Computed values

Within HSE06+D3(BJ), Sc on the vanadium site (4-fold site) in β-vanadium pentoxide (substituted fraction x = 1/8) is found to have a theoretical highest occupied to lowest unoccupied eigenvalue gap of 1.447 eV, a total spin moment per cell of 2 μB and a largest on-site spin moment of 0.644 μB.
Within DFT (PBEsol), a neutral Nb-site vacancy (14-fold site) in TiNb₂As [P1] (vs. pure elements, 32 atoms/cell) (remark: doubtful: it relaxed to a cell whose proportions differ from the given one's by over 8%) is found to have a defect formation enthalpy ΔH_f of 3.00 eV.
V₃W₃N₄ [P4mm] was studied in PET-MAD-S 1.6 (machine-learned potential), where its min. optical phonon freq. at Γ (imag. as negative) equals 70.85 cm-1.
Within PBEsol+DMFT, a (110) surface slab of WIr₃Co₂ (ca. 8 Å thick, in the ordered crystal's own setting, outermost Co sites occupied by Ru) is found to have a maximum dynamically screened moment of a d shell in the paramagnetic state of 0.498 μB, a largest instantaneous d-shell magnetic moment of 1.621 μB and a quasiparticle mass renormalisation of 1.336.
Within DFT (r2SCAN), a (111) surface slab of Cr₂Pt₆B (ca. 14 Å thick, in the ordered crystal's own setting, outermost Cr sites occupied by V) is found to have a magnetic moment of 0.68 μB/atom.
Within PET-OMat-S (machine-learned potential), Sc on the Ni site in dinickel boride [I4/mcm] (substituted fraction x = 1/16) is found to have a substitution energy E_sub of -0.17 eV.
Within r2SCAN+rVV10, neutral interstitial C in ZrCo₃Si₂ [P6/mmm] (vs. pure elements, 36 atoms/cell) is found to have a defect formation enthalpy ΔH_f of 1.46 eV.
Within HISS, a neutral Br-site vacancy (site 1 of 2) in NaAg₂SbBr₆ [R3] (30 atoms per supercell) is found to have a theoretical widest gap in the density of states around E_F of 1.942 eV, a theoretical highest occupied to lowest unoccupied eigenvalue gap of 1.942 eV, a total spin moment per cell of 1 μB and a largest on-site spin moment of 0.432 μB.
Within DFT (r2SCAN), zinc-blende AlAs [F-43m] is found to have a unit-cell edge length a of 5.677 angstrom, a mass density of 3.700 g/cm^3, a mean nearest-neighbour (NN) spacing of 2.458 angstrom and a minimum atomic pair distance r_min of 2.458 angstrom. As measured, AlAs (F-43m) has a = 5.66 Å (zincblende, 291 K) and a density of 3.76 g/cm³ (zincblende, calculated from lattice parameter).
TaHf₂S₄Te₂ [Cm] was studied in HISS, where its mean density of states in a window of roughly ±0.4 eV centred on E_F equals 0.415 states/eV per atom.
Within WC, a CaFe₂SiP(100) slab [I4mm] (film thickness 7.7 Å) is found to have a mean density of states in a window of roughly ±0.2 eV centred on E_F of 0.808 states/eV per atom, a spin polarization ratio near the Fermi energy of -32.21 % and a largest on-site spin moment of 1.750 μB.
Rh₂PdSb [I4/mmm] was studied in DFT (r2SCAN), where its unit-cell edge length a equals 4.155 angstrom and its lattice parameter c equals 7.150 angstrom.
Ti2PtSi2 [P4/mbm] was studied in DFT (PBEsol), where its theoretical energy gap equals 0.00 eV.
Within DFT (PBEsol), Ba3MgZn5Sb6 [P31m] is found to have a formation enthalpy of -0.53 eV atom⁻¹.
Within DD-RSH-CAM, Na2LiBa3SbBi2 [Amm2] is found to have a theoretical energy gap of 1.11 eV.
Within mBEEF, a neutral Cu-on-Fe antisite in FePtPdCu [I-4m2] (32-atom cell, from the pure elements) (remark: doubtful: it includes the strain energy of another functional's geometry) is found to have a defect formation enthalpy ΔH_f of 0.64 eV.